Computed values

formula	case	method	remark	reaction energy to the separated products [eV]	reaction energy to the adsorbed products, before desorption [eV]	E_des of the gaseous product [eV]
GaP (001) (2x4 mixed-dimer reconstruction, otherwise clean)	reaction CH3* + H* → CH4(g) (recombinative desorption) at the two atoms of one dimer (Ga-CH3 and P-H), 2.36 nm² supercell	r2SCAN+rVV10	not checked against measurements; the surface rearranged as it relaxed	0.18	0.05	0.13